Computed values

1. HfPt2Ag [#123], C_i[0], 32-site supercell, all Δμ = 0 relative to the elemental phases: mBEEF (remark: doubtful: it includes the strain energy of another functional's geometry) ΔEf 2.3 eV
2. Zr2MoRh [P4/mmm], neutral Rh vacancy, 32-atom cell, from the pure elements: r2SCAN+D3(BJ)-ATM+SOC (remark: doubtful: it includes the strain energy of another functional's geometry) ΔEf 2.5 eV